Simulation summary

## indium manganese iodide (InMnI$_{3}$) (C2/m), (110) surface, t$_{film}$ = 8.5 Å
optB88-vdW results
remark: not the ground state; doubtful: it includes the strain energy of another functional's geometry
surface energy σ: 0.22 J m-2

## Ruddlesden–Popper NaPrTiO$_{4}$ (100) surface, t$_{film}$ = 7.4 Å
r2SCAN meta-GGA results
surface energy σ: 0.87 J m-2

## In$_{2}$AlPSb$_{2}$ (100) surface (I$\bar{4}$m2), t$_{film}$ = 4.4 Å
PET-OMat-S (machine-learned potential) results
surface energy σ: 0.38 J m-2

## Mn2Ag2AlS6 (C2/m), (010) surface, 5.1 Å film
PET-OMat-S (machine-learned potential) results
surface energy σ: 0.47 J m-2

## Sr-La-Cu compound SrLa$_{2}$Cu$_{6}$ (P6/mmm), (10$\bar{1}$0) surface, t$_{film}$ = 12.8 Å
HSEsol results
remark: doubtful: it includes the strain energy of another functional's geometry
surface energy σ: 1.19 J m-2

## Zr-Ru-Ir-Al compound ZrRuIrAl (F$\bar{4}$3m), (110) surface, t$_{film}$ = 6.6 Å
GGA-PBEsol results
surface energy σ: 2.41 J m-2

## CuGa2AsSe2 (Cmc21), (010) surface, 6.8 Å film
MACE-MPA-0 (machine-learned potential) results
surface energy σ: 0.20 J m-2

## CsTeSe$_{3}$ (001) surface (P2$_{1}$/c), t$_{film}$ = 19.6 Å
r²SCAN+D3(BJ) results
surface energy σ: 0.26 J m-2

## ordered Hg$_{0.5}$Zn$_{0.5}$S (100) surface (Pmn2$_{1}$), t$_{film}$ = 9.8 Å
HSE06 hybrid DFT results
surface energy σ: 0.29 J m-2

## TiRu4Ge3 (I4/mmm), (100) surface, 6.4 Å film
HSE06 hybrid DFT results
remark: doubtful: it includes the strain energy of another functional's geometry
surface energy σ: 1.87 J m-2

## hexagonal close-packed barium (0001) surface, t$_{film}$ = 7.1 Å
r²SCAN+D3(BJ) results
surface energy σ: 0.38 J m-2

## strontium nickel germanide (Sr$_{2}$NiGe) (R3m), (11$\bar{2}$0) surface, t$_{film}$ = 10.5 Å
r2SCAN meta-GGA results
surface energy σ: 0.71 J m-2

## Y3Sb2S (P-3m1), (10-10) surface, 14.4 Å film
HSE03 results
remark: doubtful: it includes the strain energy of another functional's geometry
surface energy σ: 1.35 J m-2

## Pd-Ni compound Pd$_{5}$Ni (P4/mmm), (110) surface, t$_{film}$ = 3.8 Å
HSE06 hybrid DFT results
remark: doubtful: it includes the strain energy of another functional's geometry
surface energy σ: 1.51 J m-2

## indium gallium aluminum antimonide (In$_{2}$Ga$_{2}$AlSb$_{5}$) (I$\bar{4}$m2), (100) surface, t$_{film}$ = 4.4 Å
HSE06 hybrid DFT results
surface energy σ: 0.40 J m-2

## scandium sulfide (Sc$_{5}$S$_{2}$) (C2/c), (001) surface, t$_{film}$ = 6.2 Å
r2SCAN meta-GGA results
surface energy σ: 1.29 J m-2